DFT results

Calculations on an In atom (with a share of the trapped electrons; neighbours O at 2.09, 2.25 and 2.32 Å; H at 2.21 Å; nearest metal In at 2.88 Å; 1.92 Å from the defect) at an O vacancy with one H 2.5 Å away (charge -1; as H on metal; the missing O was bonded to 3 In; the metals nearest to the vacant site are In at 1.9 Å, In at 2.2 Å, In at 2.4 Å, In at 2.5 Å and Ga at 3.6 Å) in amorphous 5:1:6 indium-gallium-zinc oxide with HSE06 on r2SCAN geometries (remark: such values missed their lab check, which had only other elements; a learned potential made the glass; it may ionize in a larger cell; metals trap two of the electrons, and in HSE06 such forms are almost never as stable as charge +1; includes a lasting rearrangement of the glass) yield a QCC C_Q for In-115 of -392 MHz and an electric field gradient asymmetry parameter of 0.51.
With LAK on r2SCAN geometries, we obtain for an In atom (bonded to 5 O; 3.39 Å from the defect) at an O vacancy holding one H (charge +1; as H on metal; the missing O was bonded to 2 In and 2 Ga; nearest metals Ga at 2.1 Å, In at 2.2 Å, Ga at 2.4 Å, In at 2.9 Å and In at 3.4 Å) in amorphous In-Ga oxide (In:Ga = 1:1) (remark: such values missed their lab check, which had only other elements; a learned potential made the glass; the structure isn't a minimum in HSE06) a QCC C_Q for In-115 of -121 MHz.
With HSE06 on r2SCAN geometries, we obtain for an In atom (bonded to 6 O at 2.13 to 2.30 Å) in amorphous 10:1:1 indium-gallium-zinc oxide (quenched sample no. 7, free of defects) (remark: such values missed their lab check, which had only other elements; a learned potential made the glass) a QCC C_Q for In-115 of 221 MHz.
With HSE06 on r2SCAN geometries, we obtain for an In atom (bonded to 5 O; 3.95 Å from the defect) at interstitial H (charge +1; as a hydroxyl; nearest metals Zn at 2.4 Å, In at 2.5 Å, Zn at 2.5 Å, Ga at 2.6 Å and Zn at 2.7 Å) in amorphous 3:2:1 indium-gallium-zinc oxide (remark: such values missed their lab check, which had only other elements; a learned potential made the glass) a QCC C_Q for In-115 of 304 MHz.
With LAK on r2SCAN geometries, we obtain for an In atom (with a share of the trapped electrons; neighbours O at 2.19, 2.22, 2.38 and 2.50 Å; nearest metal Ga at 2.70 Å; 1.72 Å from the defect) at an O vacancy holding one H (charge -1; as H on metal; the missing O was bonded to 2 In, 1 Ga and 1 Zn; nearest metals In at 1.7 Å, Ga at 1.8 Å, Zn at 2.3 Å, In at 2.5 Å and Zn at 3.8 Å) in amorphous 4:1:1 indium-gallium-zinc oxide (remark: such values missed their lab check, which had only other elements; a learned potential made the glass; metals trap two of the electrons, and in HSE06 such forms are almost never as stable as charge +1) a QCC C_Q for In-115 of -242 MHz and an electric field gradient asymmetry parameter of 0.47.
With LAK on r2SCAN geometries, we obtain for an In atom (bonded to 6 O; 3.58 Å from the defect) at an O vacancy with one H 3.7 Å away (charge -1; as H on metal; the missing O was bonded to 1 In and 2 Zn; the metals nearest to the vacant site are Zn at 1.7 Å, In at 1.8 Å, Zn at 1.8 Å, Zn at 3.0 Å and In at 3.4 Å) in amorphous In-Zn oxide (In:Zn = 2:1) (remark: such values missed their lab check, which had only other elements; a learned potential made the glass; it may ionize in a larger cell; metals trap two of the electrons, and in HSE06 such forms are almost never as stable as charge +1) a QCC C_Q for In-115 of -150 MHz.
With LAK on r2SCAN geometries, we obtain for an In atom (bonded to 6 O; 3.66 Å from the defect) at an O vacancy holding one H (charge -1; as H on metal; the missing O was bonded to 2 In, 1 Ga and 1 Zn; nearest metals In at 1.7 Å, Zn at 2.2 Å, Ga at 2.3 Å, In at 3.1 Å and Ga at 3.4 Å) in amorphous 2:3:1 indium-gallium-zinc oxide (remark: such values missed their lab check, which had only other elements; a learned potential made the glass; it may ionize in a larger cell; metals trap two of the electrons, and in HSE06 such forms are almost never as stable as charge +1; the sign means little, as η is near 1) a QCC C_Q for In-115 of -126 MHz.
With HSE06 on r2SCAN geometries, we obtain for an In atom (bonded to 5 O at 2.06 to 2.27 Å) in indium gallium oxide (amorphous, 3 In per 1 Ga) (quenched sample no. 8, free of defects) (remark: such values missed their lab check, which had only other elements; a learned potential made the glass) a QCC C_Q for In-115 of 406 MHz.
Calculations on an In atom (bonded to 4 O and 1 H; to 5 O without the defect; 2.34 Å from the defect) at an O vacancy holding two H (charge +2; as one H on metal and a hydroxyl; the missing O was bonded to 2 In and 2 Zn; nearest metals Zn at 1.8 Å, In at 2.4 Å, In at 2.4 Å, Zn at 2.8 Å and Zn at 3.6 Å) in indium zinc oxide (amorphous, 1 In per 5 Zn) with HSE06 on r2SCAN geometries (remark: such values missed their lab check, which had only other elements; a learned potential made the glass) yield a QCC C_Q for In-115 of -255 MHz.
Calculations on an In atom (bonded to 4 O; 3.41 Å from the defect) at interstitial H (charge -1; as H on metal; nearest metals In at 1.7 Å, Ga at 2.6 Å, In at 2.8 Å, In at 3.0 Å and In at 3.4 Å) in amorphous In-Ga oxide (In:Ga = 2:1) with r²SCAN (remark: such values missed their lab check, which had only other elements; a learned potential made the glass; usually not the lowest form at this charge; includes a lasting rearrangement of the glass) yield a QCC C_Q for In-115 of -190 MHz and an electric field gradient asymmetry parameter of 0.46.
Calculations on an In atom (bonded to 5 O; 2.57 Å from the defect) at interstitial H (charge -1; as a hydroxyl; nearest metals In at 2.6 Å, Zn at 2.6 Å, Zn at 2.6 Å, In at 2.7 Å and In at 2.8 Å) in amorphous In-Ga-Zn oxide (In:Ga:Zn = 2:1:2) with LAK on r2SCAN geometries (remark: such values missed their lab check, which had only other elements; a learned potential made the glass; it may ionize in a larger cell; metals trap two of the electrons, and in HSE06 such forms are almost never as stable as charge +1) yield a QCC C_Q for In-115 of 49 MHz.
Calculations on an In atom (bonded to 5 O at 2.09 to 2.24 Å) in indium gallium oxide (amorphous, 1 In per 2 Ga) (quenched sample no. 5, free of defects) with r²SCAN (remark: such values missed their lab check, which had only other elements; a learned potential made the glass) yield a QCC C_Q for In-115 of 327 MHz and an electric field gradient asymmetry parameter of 0.20.
Calculations on an In atom (with a share of the trapped electrons; neighbours O at 2.14, 2.16, 2.27 and 2.35 Å; nearest metal Zn at 2.67 Å; 1.74 Å from the defect) at an O vacancy (charge 0; the missing O was bonded to 2 In and 1 Zn; nearest metals Zn at 1.6 Å, In at 1.7 Å, In at 1.8 Å, In at 3.3 Å and Zn at 3.6 Å) in indium zinc oxide (amorphous, 1 In per 2 Zn) with LAK on r2SCAN geometries (remark: such values missed their lab check, which had only other elements; a learned potential made the glass) yield a QCC C_Q for In-115 of -203 MHz and an electric field gradient asymmetry parameter of 0.27.
Calculations on an In atom (bonded to 6 O; 3.86 Å from the defect) at an O vacancy holding one H (charge -1; as H on metal; the missing O was bonded to 3 In; nearest metals In at 1.8 Å, In at 2.1 Å, In at 2.4 Å, In at 3.4 Å and In at 3.6 Å) in indium zinc oxide (amorphous, 5 In per 1 Zn) with r²SCAN (remark: such values missed their lab check, which had only other elements; a learned potential made the glass; it may ionize in a larger cell; metals trap two of the electrons, and in HSE06 such forms are almost never as stable as charge +1) yield a QCC C_Q for In-115 of 237 MHz and an electric field gradient asymmetry parameter of 0.80.
Calculations on an In atom (bonded to 5 O; to 6 O without the defect; 2.13 Å from the defect) at an O vacancy (charge +2; the missing O was bonded to 3 In; nearest metals In at 2.1 Å, In at 2.2 Å, In at 2.5 Å, In at 3.4 Å and In at 3.8 Å) in In₂O₃ (amorphous) with HSE06 on r2SCAN geometries (remark: such values missed their lab check, which had only other elements; a learned potential made the glass) yield a QCC C_Q for In-115 of 200 MHz.
Calculations on an In atom (bonded to 5 O; 3.08 Å from the defect) at interstitial H (charge -1; as H on metal; nearest metals Zn at 1.8 Å, In at 1.9 Å, Ga at 2.9 Å, Zn at 2.9 Å and In at 3.1 Å) in amorphous 1:4:1 indium-gallium-zinc oxide with HSE06 on r2SCAN geometries (remark: such values missed their lab check, which had only other elements; a learned potential made the glass; usually not the lowest form at this charge) yield a QCC C_Q for In-115 of 327 MHz.